Formula & Space group & System & Method & Remark & Result \\
\hline
orthorhombic Pd6CuAl2 & Fmmm, #69 & (1 0 0) surface plane, 8.0 Å film & BLYP & - & density of states within about 0.2 eV of the Fermi level 0.305 states/eV per atom \\
orthorhombic InPd4Sb3 & Imm2, #44 & (0 1 0) surface plane, 16.8 Å film & DFT (r2SCAN) & - & density of states within about 0.2 eV of the Fermi level 0.534 states/eV per atom \\
orthorhombic Sc7Rh2Se2 & Imm2, #44 & (0 1 0) surface plane, 21.0 Å film & DFT (r2SCAN) & - & density of states within about 0.2 eV of the Fermi level 0.802 states/eV per atom \\
orthorhombic NbPt2 & Immm, #71 & (1 0 0) surface plane, 4.2 Å film & r2SCAN+SOC & - & density of states within about 0.2 eV of the Fermi level 1.082 states/eV per atom \\
tetragonal Ta5W4 & I4/mmm, #139 & (1 1 0) surface plane, 13.7 Å film & HISS & - & density of states within about 0.2 eV of the Fermi level 0.656 states/eV per atom \\
rhombohedral TiNb2Mo4Al & R-3m, #166 & (10-10) surface plane, 6.5 Å film & DFT (PBEsol) & - & density of states within about 0.2 eV of the Fermi level 1.161 states/eV per atom \\
tetragonal Sc2TaNbGe2 & P-4m2, #115 & - & HSEsol & - & density of states within about 0.2 eV of the Fermi level 0.785 states/eV per atom \\
orthorhombic RuFeIr4 & Pmmm, #47 & - & LDA+SOC & - & density of states within about 0.2 eV of the Fermi level 1.032 states/eV per atom; largest spin moment on one atom 1.645 μB; largest orbital moment on one atom, in size 0.103 μB \\
hexagonal TaCo6Si6 & P6/mmm, #191 & (10-11) surface plane, 7.3 Å film & DFT (PBEsol) & - & density of states within about 0.2 eV of the Fermi level 0.717 states/eV per atom \\
orthorhombic Cu2GeSe2Te & Imm2, #44 & (0 1 0) surface plane, 11.9 Å film & DFT (PBEsol) & - & density of states within about 0.2 eV of the Fermi level 0.060 states/eV per atom \\
tetragonal Ru2PtGa3 & P4/mmm, #123 & (1 1 0) surface plane, 8.6 Å film & DFT (r2SCAN) & - & density of states within about 0.2 eV of the Fermi level 0.684 states/eV per atom \\
Ta3Te4 & P63/m & (0001) surface, 5.3 Å film & HISS & - & density of states within about 0.2 eV of the Fermi level 0.339 states/eV per atom \\
Ca2PdCuAl4 & Amm2 & (010) surface, 6.2 Å film & vdW-DF2 & - & density of states within about 0.2 eV of the Fermi level 0.751 states/eV per atom \\
monoclinic Hf2Nb3TiC6 & C2/m, #12 & (1 0 0) surface plane, 9.5 Å film & rev-vdW-DF2 & doubtful & density of states within about 0.2 eV of the Fermi level 0.451 states/eV per atom \\
hexagonal TiFeP & P-62m, #189 & (10-10) surface plane, 5.1 Å film & optB86b-vdW+SOC & - & density of states within about 0.2 eV of the Fermi level 1.107 states/eV per atom; largest spin moment on one atom 1.926 μB; largest orbital moment on one atom, in size 0.081 μB \\
rhombohedral SrAgIn2 & R-3m, #166 & - & DFT (PBEsol) & - & density of states within about 0.2 eV of the Fermi level 0.483 states/eV per atom; mean Fermi velocity 5.850 10⁵ m/s; shear modulus (Hill average) 18.92 GPa; Young's modulus (Hill average) 49.26 GPa; elastic constant C11 89.36 GPa; elastic constant C12 32.49 GPa \\
IrCu & - & slab cut parallel to the (100) plane, about 11 Å thick ({111} on the underlying cubic axes), with Pt for the outermost Cu & TASK & - & density of states within about 0.2 eV of the Fermi level 1.039 states/eV per atom \\
orthorhombic Ca2AlSi & Amm2, #38 & - & r2SCAN+D3(BJ)-ATM & - & density of states within about 0.2 eV of the Fermi level 0.298 states/eV per atom; mean Fermi velocity 4.465 10⁵ m/s \\
tetragonal V4Pd5 & I4/mmm, #139 & (0 0 1) surface plane, 7.4 Å film & MVS & - & density of states within about 0.2 eV of the Fermi level 0.904 states/eV per atom \\
Hf3NbAl2C2 & P3m1 & (11-20) surface, 4.8 Å film & DFT (PBEsol) & - & density of states within about 0.2 eV of the Fermi level 0.708 states/eV per atom \\
tetragonal Sc5GaTe4 & I4/m, #87 & (1 1 0) surface plane, 12.9 Å film & r2SCAN+SOC & - & density of states within about 0.2 eV of the Fermi level 0.529 states/eV per atom \\
monoclinic Sr2In2Al & C2/m, #12 & (0 0 1) surface plane, 10.5 Å film & r2SCAN+rVV10 & - & density of states within about 0.2 eV of the Fermi level 0.488 states/eV per atom \\
tetragonal BaNiSnGe2 & I4mm, #107 & - & DFT (PBEsol) & - & density of states within about 0.2 eV of the Fermi level 0.385 states/eV per atom; shear modulus (Hill average) 41.01 GPa; Young's modulus (Hill average) 104.0 GPa; elastic constant C11 122.1 GPa; elastic constant C12 54.74 GPa; elastic constant C13 49.74 GPa \\
rhombohedral Sc4RhPd2Ag & R-3m, #166 & (10-10) surface plane, 6.7 Å film & r2SCAN+D3(BJ) & - & density of states within about 0.2 eV of the Fermi level 0.750 states/eV per atom \\